Computed values

rigid-ion Morse (force field) run on B3 zinc oxide finished: shear modulus (Hill average) = 37.99 GPa, Young's modulus (Hill average) = 105.2 GPa, elastic constant C11 = 171.8 GPa, elastic constant C12 = 141.4 GPa, elastic constant C44 = 68.88 GPa; vs experiment: ZnO (P63mc): Young's modulus 127 GPa (ceramic, 298 K, extrapolated to zero porosity); ZnO (zincite, P63mc): shear modulus 46.3 GPa (single crystal, 298 K, constant electric field)
GFN1-xTB (tight binding) run on HfZrTi6N8 in Amm2 finished: shear modulus (Hill average) = 112.9 GPa, Young's modulus (Hill average) = 290.4 GPa, highest zone-centre vibration of the computed cell = 588.3 cm⁻¹, energy of mixing from ZrTi3N4 and HfTi3N4 in the Cmmm structure = 3.851 meV/atom, Poisson's ratio (Hill average) = 0.286, longitudinal speed of sound in a polycrystal = 7.133 km/s
PBE run on Zn2CdMgO4 in Amm2, no. 38 finished: shear modulus (Hill average) = 29.36 GPa, Young's modulus (Hill average) = 80.50 GPa
PBE run on zinc-blende SiGe finished: shear modulus (Hill average) = 56.20 GPa, Young's modulus (Hill average) = 134.5 GPa, elastic constant C11 = 130.6 GPa, elastic constant C12 = 45.69 GPa, elastic constant C44 = 67.83 GPa, Poisson's ratio (Hill average) = 0.197
MEAM (force field) run on Ni2CoMn in Pmmm, no. 47 (remark: not the ground state) finished: shear modulus (Hill average) = 72.24 GPa, Young's modulus (Hill average) = 191.4 GPa
MACE-MPA-0 (machine-learned potential) run on Ga2InAlSb4 in Cm, no. 8 finished: shear modulus (Hill average) = 23.62 GPa, Young's modulus (Hill average) = 60.77 GPa, highest zone-centre vibration of the computed cell = 292.2 cm⁻¹, energy of mixing from InGaSb2 and AlGaSb2 in the Cm structure = 1.439 meV/atom
PBEsol run on elpasolite cesium silver indium chloride finished: shear modulus (Hill average) = 12.28 GPa, Young's modulus (Hill average) = 32.78 GPa, elastic constant C11 = 51.55 GPa, elastic constant C12 = 23.71 GPa, elastic constant C44 = 11.30 GPa, Poisson's ratio (Hill average) = 0.334
LDA run on antifluorite potassium selenide in Fm-3m, no. 225 finished: shear modulus (Hill average) = 9.18 GPa, Young's modulus (Hill average) = 23.93 GPa, elastic constant C11 = 34.22 GPa, elastic constant C12 = 13.34 GPa, elastic constant C44 = 8.43 GPa, Poisson's ratio (Hill average) = 0.303